First-principles data

Compound	Space group	System	Method	Remark	Result
Nb1 Pd2 Pt5	No. 139	-	r²SCAN+D3(BJ)	-	electronic DOS in a window of about ±0.4 eV centered on the Fermi energy 0.808 states/eV per atom
Pd1 Tl1 Yb1	No. 157	substitutional Zn on the Tl site (ZnTl), 1 in 9	r2SCAN	doubtful	electronic DOS in a window of about ±0.4 eV centered on the Fermi energy 3.751 states/eV per atom
Al1 As4 Ga2 In1	No. 111	-	r2SCAN	-	lattice constant a 5.775 Å; c 5.790 Å
Ge3 Se1 Sn2 Te4	No. 44	(100) surface, 4.2 Å film	PBEsol	-	calculated energy gap 0.3 eV
Pb1 Se4 Zn3	No. 221	-	r2SCAN	-	reflectance (589 nm) 47.40 %; optical constant n at 589 nm 4.349; optical constant n at 193 nm 1.182; extinction coefficient k at 193 nm 1.933
Hf3 N2 O3	No. 36	substitutional P on the N site (PN) (3-fold site), 1 in 8	PET-OMat-S (machine-learned potential)	-	ΔE<sub>sub</sub> 2.7 eV
cubic tricopper nitride	-	substitutional Co on the Cu site (CoCu), 1 in 24	r²SCAN+rVV10	-	net spin magnetization integrated over the cell 2.001 μ_B; maximum site-projected spin moment 1.717 μ_B
LaScC	Pmmn	Ba substituting for La, 1 in 12	PBEsol	-	electronic DOS in a window of about ±0.4 eV centered on the Fermi energy 0.945 states/eV per atom
Mg1 O10 P2 V2	No. 12	neutral interstitial P (P<sub>i</sub>), 30-atom cell, from the pure elements	vdW-DF-cx	doubtful: it includes the strain energy of another functional's geometry	E<sub>f</sub> 1.7 eV
Cu1 O4 Sn3	-	substitutional F on the O site (FO) (next to 4 Sn) in a sheet, 1 in 16	HSE06	doubtful	vacuum work function 4.6 eV
Fe4 Hf3 Zr1	No. 123	(110) surface, 4.4 Å film	r2SCAN	-	calculated energy gap 0.0 eV
Y2CrMnO6	P21/c	(010) surface, 5.6 Å film	HSE06	not the ground state	calculated energy gap 2.8 eV